[DFT-r2SCAN] CdThF6 (Fm-3m): D_calc = 4.297 g/cm^3, average nearest-neighbor distance = 2.224 Å, lattice parameter a = 8.915 Å, ⟨d_NN⟩ (Cd site, 6-fold coordination) = 2.223 Å
[optPBE-vdW] Ga5PAs2Sb2 (Imm2): average volume per atom = 25.9 A^3/atom
[r2SCAN+D3(BJ)] Zn4MgSe3Te2 (Cm): calculated energy gap = 1.72 eV
[SevenNet-l3i5 (machine-learned potential)] Al2In3Zr3 (P-62m) (remark: doubtful: it relaxed to a cell whose proportions differ from the given one's by over 8%): average volume per atom = 21.1 A^3/atom
[PET-OMat-S (machine-learned potential)] SnCu2Ca2 (Cmmm) (remark: doubtful: it relaxed to a cell whose proportions differ from the given one's by over 8%): average volume per atom = 22.1 A^3/atom
[DFT-r2SCAN] Co6LiP4 (P-6m2): heat of formation = -0.57 eV per atom
[DFT-PBEsol] TiVSiC3 (P3m1), at 3 GPa: average volume per atom = 11.3 A^3/atom
[DFT-HSE06] Ga2CuLaAg (I-4m2): DOS near E_F (about ±0.2 eV) = 0.430 states/eV per atom
[SG4] NiAlSb (F-43m): bulk elastic modulus = 116 GPa
[DFT-r2SCAN] IrMo2Si3 (P4/mmm), +1% biaxial strain in the (110) plane: lattice parameter a = 2.998 Å, c lattice constant = 9.105 Å, D_calc = 9.505 g/cm^3, average nearest-neighbor distance = 2.575 Å, minimum distance from Ir to its nearest neighbors = 2.613 Å, first-shell Ir bond distance (max.) = 2.648 Å
[DFT-HSE06] AlCo2Ge2 (P-3m1): average volume per atom = 13.0 A^3/atom
[DFT-PBEsol] SnPdMg4 (I422) (remark: without LO-TO splitting): ω_max(Γ) = 257 cm-1
[rev-vdW-DF2] GaCu2ScO4 (P-3m1) (remark: doubtful): m_h* (harmonic average over directions) = 1.106 mₑ
[r2SCAN+rVV10] Sr4Br3ClI4 (P1): m_h* (harmonic average over directions) = 1.099 mₑ, Voigt–Reuss–Hill shear modulus = 5.67 GPa, Young's modulus (Voigt–Reuss–Hill average) = 14.76 GPa, highest Γ-point phonon frequency of the simulation cell = 175.4 cm-1, Poisson's ratio ν_H in the Hill approximation = 0.302
[SevenNet-0 (machine-learned potential)] ZrSe (P6_3/mmc): heat of formation = -1.20 eV per atom
[DFT-HSE06] Zn3Pb2Se3Te2 (R3m): calculated energy gap = 0.98 eV